First-principles data

With MPB, on r2SCAN with the gap of HSE06, we obtain for CaLaNb₂O₃N₃ [Pm] a least pitch of two waveguides at 633 nm of 576 nm.